Calculated properties

With LAK, we obtain for LiIrAl2 (Fm-3m) an electronic DOS in a window of about ±0.2 eV centered on the Fermi energy of 0.369 states/eV per atom and a Fermi velocity averaged over the Fermi surface of 8.176 10⁵ m/s.